LaRhPt (Imma) by MACE-MPA-0 (machine-learned potential) -> cell volume per atom 19.7 Å³/atom